According to PBEsol, Ti$_3$N$_2$ (space group No. 167) (cell parameters taken from Zr$_3$N$_2$) has a mean density of states in a window of roughly ±0.2 eV centred on E$_F$ of 0.607 states/eV per atom.
According to r2SCAN, MgZn2Se3 (space group I-4m2) (-3% biaxial strain in the (001) plane) has an ε$_{zz}$ (z normal to the (001) plane) of 3.517 %.
At the PBEsol+D3(BJ) level, B$_4$PAsSb$_2$ (space group No. 25) (remark: doubtful: the gap is so narrow that the bands may be inverted) shows an average electron effective mass of 0.33 m0.
At the optB88-vdW level, Ir2Ga3 (space group P-3m1) shows a mean density of states in a window of roughly ±0.2 eV centred on E$_F$ of 0.561 states/eV per atom.